First-principles data

DFT-r2SCAN gives Pb2ZrSnO6 in P4mm (remark: doubtful: it includes the strain energy of another functional's geometry) a formation energy of -2.2 eV/atom.
rev-vdW-DF2 predicts that InGe2SbTe5 in P3m1 has a formation energy of -0.1 eV/atom.